| formula | method | ideal work of separation [J/m²] | closest approach of atoms across the junction [angstrom] | interface dipole potential step [eV] |
|---|---|---|---|---|
| AlGaAs₂(112) [zincblende (110)]/AlInAs₂(100) [zincblende (110)] stack, fit 4 | r2SCAN+rVV10 | 1.81 | 2.46 | 0.00 |